First-principles data

gaseous SnCl(NH2)3⁺, doublet, cation of: triamidochlorotin
functional: ωB97X-D3(BJ)
Sn-Cl internuclear distance: 2.264 angstrom
minimum Sn–N distance between central atom and ligand: 1.961 angstrom
center-to-ligand d_max(Sn–N): 2.222 angstrom
minimum Cl-Sn-N angle: 94 °
θ_max(Cl–Sn–N): 117 °
smallest nitrogen–tin–nitrogen angle: 97 °

gaseous SnCl(NMe2)2⁻, singlet, anion of: chlorobis(dimethylamido)tin
functional: ωB97X-D3(BJ)
Sn-Cl internuclear distance: 2.528 angstrom
Sn–N distance (center to ligand): 2.108 angstrom
minimum Cl-Sn-N angle: 94 °
θ_max(Cl–Sn–N): 96 °
N–Sn–N interatomic angle: 95 °

gaseous SnCl
functional: PBE0-D3(BJ)
remark: spin-orbit coupling is treated only roughly
central-atom-to-ligand Sn-Cl distance: 2.369 angstrom
intrinsic atomic orbital (IAO) charge of the central Sn atom: 0.39 e
net atomic charge of the central tin atom by Bader partitioning: 0.62 e

gaseous SnCl2(NCMe), name: (acetonitrile)dichlorotin
functional: ωB97X-D3(BJ)
Sn–Cl distance (center to ligand): 2.392 angstrom
Sn-N internuclear distance: 2.607 angstrom
Cl–Sn–Cl interatomic angle: 95 °
angle between the Sn–Cl and Sn–N bonds: 88 °

gas-phase reaction between SnCl₄ and atomic H yielding SnCl₃ and HCl by abstraction
functional: ωB97X-D3(BJ)
length of the reacting Sn–Cl bond in the first reactant: 2.28 angstrom
BO_Mayer(Sn–Cl) of the reacting bond in reactant 1: 1.04
Hirshfeld charge q_Sn in reactant 1: 0.56 e

gaseous SnCl2I2⁻, doublet, anion of: dichlorodiiodotin
functional: ωB97X-D3(BJ)
Sn–Cl distance (center to ligand): 2.391 angstrom
Sn–I distance (center to ligand): 2.838 angstrom
Cl–Sn–Cl interatomic angle: 99 °
angle between the Sn–Cl and Sn–I bonds: 102 °
I–Sn–I interatomic angle: 143 °

gaseous SnCl2(NMe2)2⁺, doublet, cation of: dichlorobis(dimethylamido)tin
functional: ωB97X-D3(BJ)
Sn–Cl distance (center to ligand): 2.267 angstrom
minimum Sn–N distance between central atom and ligand: 1.955 angstrom
center-to-ligand d_max(Sn–N): 2.158 angstrom
Cl–Sn–Cl interatomic angle: 115 °
minimum Cl-Sn-N angle: 98 °
θ_max(Cl–Sn–N): 118 °

gaseous SnCl2(py)⁺, doublet, cation of: dichloro(pyridine)tin
functional: ωB97X-D3(BJ)
Sn–Cl distance (center to ligand): 2.286 angstrom
Sn-N internuclear distance: 2.178 angstrom
Cl–Sn–Cl interatomic angle: 114 °
angle between the Sn–Cl and Sn–N bonds: 100 °

reaction of SnCl₄ with HI to form SnCl₃I and HCl in the gas phase
functional: ωB97X-D3(BJ)
length of the reacting Sn–Cl bond in the first reactant: 2.28 angstrom
BO_Mayer(Sn–Cl) of the reacting bond in reactant 1: 1.04
Hirshfeld charge q_Sn in reactant 1: 0.56 e
R_H–I (reacting bond in reactant 2): 1.61 angstrom
Mayer bond order (MBO) of the reactive H–I bond in the second reactant: 0.99

gaseous SnClBr3, name: tribromochlorotin
functional: ωB97X-D3(BJ)
Sn-Cl internuclear distance: 2.285 angstrom
Sn–Br distance (center to ligand): 2.419 angstrom
Br–Sn–Br interatomic angle: 110 °
angle between the Sn–Br and Sn–Cl bonds: 109 °